Simulation summary

strontium bismuth iron oxide Sr2BiFeO6 [P21/c]; r²SCANh; net magnetization: 0.00 μ_B/atom
Fe3VO4(OH)4 [Cm]; r²SCAN+U; net magnetization: 0.00 μ_B/atom
Rb2InH2(BH4) [P21/m]; r²SCANh; net magnetization: 0.00 μ_B/atom
K4Ca2As2Te [I4/mmm]; r²SCAN+rVV10; net magnetization: 0.00 μ_B/atom
6H-Ba4Ta2O9 [P63/m]; r²SCAN; net magnetization: 0.00 μ_B/atom
lithium titanium oxide LiTiO2 [I41/a]; r²SCAN+U; net magnetization: 0.00 μ_B/atom
rubidium manganese fluoride Rb4Mn3F11 [P4/mmm]; r²SCAN+U (remark: the magnetic order is undecided); net magnetization: 0.23 μ_B/atom
BaB2O4 [P21/c]; r²SCAN; net magnetization: 0.00 μ_B/atom